Calculated properties

| formula | symmetry | functional | bulk elastic modulus [GPa] |
|---|---|---|---|
| ordered Ba1.5Sr1.5Mg | Immm | DFT-r2SCAN | 13 |
| cubic Sr2Si | Fm-3m | DFT-r2SCAN | 31 |
| Pd2InGa5 | Immm | DFT-r2SCAN | 92 |
| aluminum titanium nitride (AlTi3N4) | Pm-3m | DFT-r2SCAN | 287 |
| intermetallic MgTi4Ru5 | P4/mmm | DFT-r2SCAN | 194 |
| potassium technetium chloride (KTcCl3) | C2/c | r²SCAN+rVV10 | 22 |
| tantalum copper silicide (Ta5Cu4Si4) | I4/m | DFT-r2SCAN | 210 |
| Pd3Sn2Sb | Cmcm | DFT-r2SCAN | 118 |
| intermetallic Sr2FeIr | R3m | r²SCAN+rVV10 | 31 |
| iron indium sulfide (FeIn2S4) | I-42m | r²SCAN+rVV10 | 39 |
| YAg4Si2 | Cmmm | DFT-r2SCAN | 104 |
| Ta2Si2O8(SO4) | Cc | DFT-r2SCAN | 80 |